First-principles data

[PBEsol on r²SCAN geometries] amorphous SiOCN with 11% H and one added Mo atom, charge state 0, averaged over cells (remark: not checked against measurements; the glass is a bond-switching model; a lower path may be missing; an electronic state is unsure): barrier to migrate 10 Å from its lowest site = 2.59 eV
[PBEsol on r²SCAN geometries] an extra Al atom in organosilicate glass (SiCOH) with CH2 as a quarter of its bridges, charge +1, mean over cells (remark: not checked against measurements; the glass is a bond-switching model): barrier to migrate 10 Å from its lowest site = 3.02 eV
[r²SCAN+rVV10 on r²SCAN geometries] added Mo atom in a-Zn2SiO4, charge state +3, averaged over cells (remark: not checked against measurements; a learned potential made the glass; a saddle is unconfirmed): barrier to migrate 10 Å from its lowest site = 4.09 eV
[r2SCAN meta-GGA] an extra Mg atom in phosphosilicate glass with one P to eight Si, charge 0, mean over cells (remark: not checked against measurements; the glass is a bond-switching model; a lower path may be missing): barrier to migrate 10 Å from its lowest site = 2.97 eV